Simulation summary

The reaction O-ZrCl3* + H2O → O-ZrCl2(OH)* + HCl (co-reactant's ligand exchange; following O-H* + ZrCl4 → O-ZrCl3* + HCl; the grafted Zr is bonded to two O and one OH of the surface) on hydroxylated monoclinic HfO$_{2}$ ($\bar{1}$11) with terminal and bridging OH densities of 2.3 and 2.3 nm⁻² respectively (1.31 nm² surface cell) was studied in transition-state theory on RPBE//r2SCAN+rVV10 (remark: r2SCAN+rVV10 missed its lab check on barriers; a higher saddle may lie on the way; the barrier may be largely the molecule's release from another site), where its log10 of the barrier-crossing rate in s⁻¹ per vacant site from the gas phase at 300 °C and 1 Torr equals -0.9, its log10 of the barrier-crossing rate in s⁻¹ per vacant site from the gas phase at 400 °C and 1 Torr equals -0.3, its log_10 k(100 °C) for barrier crossing by the adsorbed reactant (k in s⁻¹) equals -1.0, its log_10 k(200 °C) for barrier crossing by the adsorbed reactant (k in s⁻¹) equals 2.2, its log_10 k(300 °C) for barrier crossing by the adsorbed reactant (k in s⁻¹) equals 4.2 and its log_10 k(400 °C) for barrier crossing by the adsorbed reactant (k in s⁻¹) equals 5.7.
Within r2SCAN+rVV10, the reaction Si-H + HBr → Si-Br + H2 of one molecule with one Si-H bond in hydrogenated amorphous silicon, with 10% H (modelled as H12Si108) (at one 1.49 Å bond picked for a low transition state, with the attacked Si bonded to H at 1.49, Si at 2.37, Si at 2.42 and Si at 2.48 Å, and the leaving H to 1 Si, with the molecule beside it, before it reacts) (remark: a learned potential made the glass) is found to have a r(Si_attacked–H_leaving) of 1.48 Å, a d(Si–Br) between the attacked atom and the Br from the molecule of 3.86 Å, a Br–H distance (Br from the molecule, H the transferred atom) of 1.49 Å and an interatomic distance from the departing H to the transferring H of 2.39 Å.
Within r2SCAN+rVV10, the reaction Al-O + NH3 → Al-NH2 + H-O of one molecule with one Al-O bond in glassy LaAlO$_{3}$ (at one 1.78 Å bond chosen for a low-energy saddle point, where the Al under attack has 4 O neighbours and the leaving O has 2 Al and 2 La, its other bonds lying at 99°, 109° and 136° to this one) (remark: barely checked against measurements; a learned potential made the glass; other bonds change too; probably about 0.2 eV too low, to judge by coupled cluster on molecules; the search is unsure in glasses with a metal) is found to have a barrier to reaction from the molecule's energetically most favourable state beside the bond of 0.32 eV.
An O atom (bonded to 1 Ga and 3 Zn; 3.22 Å from the defect) at an O vacancy (charge +2; the missing O was bonded to 1 Ga and 2 Zn; nearest metals Zn at 2.3 Å, Zn at 2.6 Å, Ga at 2.9 Å, Zn at 3.1 Å and Zn at 3.1 Å) in amorphous Ga-Zn mixed oxide with a molar Ga-to-Zn ratio of 1:2 was studied in DFT (r2SCAN) (remark: not checked against measurements; a learned potential made the glass; without the cell's charged background, about 0.2 eV higher per unit of positive charge; with the core hole its sign may differ), where its initial-state oxygen 1s core-electron binding energy minus its mean value in the film without defects equals -0.13 eV and its defect-induced initial-state shift in the O 1s binding energy of the same atom equals 0.09 eV.
Within DFT (r2SCAN), Ru substituting for Al at the Σ7 (321)[$\bar{1}$11] symmetric tilt grain boundary in CsCl-type NiAl (solute concentration at the boundary of 1 atom/0.92 nm²) (remark: not checked against measurements) is found to have a solute-induced change in the work of separation per solute atom in the Rice-Wang model, lowest-energy site on either fracture surface (negative = embrittling) of 0.33 eV, an areal change in separation energy caused by the solute, for the most favorable site on either fracture surface of 0.06 J m⁻² and a free-surface segregation energy ΔE$_{seg}$^FS in NiAl, relative to the solute on a substitutional bulk site, for the most stable site on either fracture surface (negative = segregation favored) of -0.29 eV.
one extra water molecule, undissociated or as two hydroxyl groups, in amorphous Ga-Zn oxide with Ga:Zn = 1:1 (at a site beside a void where it rests at charge 0 as two hydroxyls, with O bonded to Zn at 2.01 Å, Zn at 2.04 Å, Zn at 2.07 Å, and O bonded to Zn at 1.95 Å, Zn at 1.97 Å, Zn at 2.15 Å) was studied in DD-PBE0 (remark: a learned potential made the glass; not checked against measurements, and a related check on crystals missed; one site in one model; includes a lasting rearrangement of the glass), where its relative energy of the two-OH form (intact molecule taken as zero) equals -0.92 eV.
a V_N+F defect near the interface of a pseudomorphic Al$_{0.25}$Ga$_{0.75}$N film on GaN(0001) (1.0 Å into the Al0.25Ga0.75N from interface 1, the Ga face, (0001), of GaN against Al0.25Ga0.75N) was studied in DFT (r2SCAN) (remark: one site in one model; the same calculation in HSE06 missed its lab check), where its +2/0 CTL relative to the GaN VBM equals 2.16 eV.
H adatom on the Ir(111) surface with an initial N areal density of 3.7 nm⁻² (1.61 nm² surface supercell) was studied in rev-vdW-DF2, where its net adsorbate charge (Bader partitioning of the electron density) equals -0.05 e, its ΔWF on adsorption equals 0.00 eV and its top harmonic vibrational frequency of the adsorbed species equals 2122 cm⁻¹.
Within DFT (r2SCAN), magnesium-doped Hf$_{0.75}$Zr$_{0.25}$O$_{2}$ in the polar Pca2_1 phase, Mg on 6.25% of cation sites with compensating V_O on 3.12% of O sites (0 GPa, Hf$_{23}$Zr$_{7}$Mg$_{2}$O$_{62}$ quasirandom supercell, single configuration) is found to have a one third of the trace of the static dielectric tensor at fixed strain of 22.1, an ε$_{aa}$(0) at fixed strain, a being the long axis of 19.3, a static relative permittivity ε$_{r}$ along the b axis at constant strain of 23.1 and a static dielectric constant parallel to the polarization axis c at constant strain of 23.9.
the reaction Ru(cyclo[CH2CHCHCHCHCH])(PhEt)* → Ru(PhEt)* + cyclo[CH2CHCHCHCHCH]* on Ru(10-11) (PhEt: ethylbenzene) was studied in r2SCAN+rVV10//rev-vdW-DF2 (remark: this method puts whole depositions too far uphill; an adsorbate's ring lies on the surface, and has nearly left its metal), where its reaction energy for separately adsorbed reactants and products equals -0.13 eV.
Within hybrid DFT (HSE06), interstitial H near the interface of HfO2 on GaN(0001) (1.2 Å into the GaN from interface 1, the Ga face, (0001), of GaN against HfO2, bonded to 1 N at charge +1, bonded to 1 Ga + 1 Hf at charge -1) (remark: one site in one model) is found to have a net spin polarization N↑ − N↓ in charge state +1 of 0.00 μ_B, a nearest-neighbor distance of the H atom, to N, charge state +1 of 1.018 Å and a Q(H) from IAO analysis, charge state +1 of 0.25 e.
Ir migration by the vacancy mechanism in ZrC (Fm-3m) (on Zr's site, paired with a vacancy of Zr, rich limits set by the pure elements or spontaneous vacancies, ignoring other compounds) was studied in DFT (r2SCAN) (remark: this method missed its lab check; a lower path may be missing; diffusion in real samples may be far faster), where its activation energy of diffusion with equilibrium vacancies, Zr-rich equals 10.51 eV and its activation energy of diffusion with equilibrium vacancies, C-rich equals 9.37 eV.
Within RPBE, a single Ni adatom at a close-packed step of fcc Co(100) is found to have a minimum Co distance at the step's foot of 2.38 Å, an AIM atomic charge at the step's foot of -0.10 e and a Hirshfeld local magnetic moment magnitude at the bottom of the step of 0.83 μ_B.
a free-standing (001) film of 6 cation layers cut from monoclinic (P21/c) ZrO2 (2×1 cell, bare, doped with 2 Sc for Zr and 1 O vacancy per 54 Å² cell, dopants in the second cation layer) was studied in r2SCAN on r2SCAN+rVV10 geometries (remark: not checked against measurements; includes a move of the O vacancy to the surface), where its Sc incorporation energy from bixbyite Sc$_{2}$O$_{3}$ with monoclinic ZrO$_{2}$ formed equals 0.359 eV per Sc and its vacuum-level offset of the doped film minus that of the undoped film (dopant-side face relative to the opposite face) equals -1.36 eV.
Within r2SCAN on r2SCAN+rVV10 geometries, the reaction Al-O + NH3 → Al-NH2 + H-O of one molecule with one Al-O bond in glassy Al$_{3}$O$_{3}$N (single representative site, d(Al–O) = 1.98 Å, attacked Al coordination: 3 O + 2 N, leaving O coordination: 3 Al, ∠Al–O–Al = 88° and 123° to the breaking bond) (remark: barely checked against measurements; a learned potential made the glass; other bonds change too; probably about 0.2 eV too low, to judge by coupled cluster on molecules; the search is unsure in glasses with a metal) is found to have a barrier height ΔE‡ relative to the infinitely separated molecule and glass of 3.23 eV.
interstitial hydrogen in amorphous indium silicon zinc oxide (In:Si:Zn = 3:1:2) (charge -1 (hydroxyl), O–Zn bond lengths 2.03 and 2.05 Å, O–In 2.26 Å, H to next O 1.58 Å) was studied in DFT (r2SCAN) (remark: a learned potential made the glass; this method's wavenumbers just missed their lab check), where its O-H stretching frequency in the harmonic approximation equals 2508 cm⁻¹, its O–H bond length equals 1.028 Å and its Bader charge of the hydrogen atom equals 0.62 e.